First-principles data

Task: estimate the scalar-relativistic r2SCAN result for an isolated neutral Ne–Al atom pair (b = 0 trajectory on the lowest electronic state found, as a function of relative translational energy) (remark: not checked against measurements).
Answer: internuclear separation at closest approach for E = 1000 eV 0.3343 angstrom and internuclear separation at closest approach for E = 3000 eV 0.2021 angstrom

Task: estimate the scalar-relativistic PBE0 result for an isolated neutral Mo–Os atom pair (b = 0 trajectory on the lowest electronic state found, as a function of relative translational energy) (remark: not checked against measurements; lacks spin-orbit coupling, which matters here).
Answer: internuclear separation at closest approach for E = 1 eV 1.693 angstrom, internuclear separation at closest approach for E = 3 eV 1.644 angstrom, internuclear separation at closest approach for E = 10 eV 1.529 angstrom, internuclear separation at closest approach for E = 30 eV 1.372 angstrom and internuclear separation at closest approach for E = 100 eV 1.157 angstrom

Task: estimate the scalar-relativistic CCSD(T) result for an isolated neutral H–S atom pair (b = 0 trajectory on the lowest electronic state found, as a function of relative translational energy) (remark: not checked against measurements).
Answer: internuclear separation at closest approach for E = 1 eV 0.937 angstrom, internuclear separation at closest approach for E = 3 eV 0.886 angstrom, internuclear separation at closest approach for E = 10 eV 0.774 angstrom, internuclear separation at closest approach for E = 30 eV 0.618 angstrom, internuclear separation at closest approach for E = 100 eV 0.4106 angstrom and internuclear separation at closest approach for E = 300 eV 0.2358 angstrom

Task: estimate the scalar-relativistic Hartree-Fock result for an isolated neutral S–La atom pair (b = 0 trajectory on the lowest electronic state found, as a function of relative translational energy) (remark: not checked against measurements).
Answer: internuclear separation at closest approach for E = 1 eV 1.884 angstrom, internuclear separation at closest approach for E = 3 eV 1.814 angstrom, internuclear separation at closest approach for E = 10 eV 1.655 angstrom, internuclear separation at closest approach for E = 30 eV 1.435 angstrom, internuclear separation at closest approach for E = 100 eV 1.139 angstrom and internuclear separation at closest approach for E = 300 eV 0.847 angstrom